Simulation summary

We ran HSE on Y4Te3Se2S2 in C2 (remark: doubtful: it includes the strain energy of another functional's geometry) and found that its energy of mixing from Y4Te3S4 and Y4Te3Se4 in the C2/m structure is 12.38 meV/atom.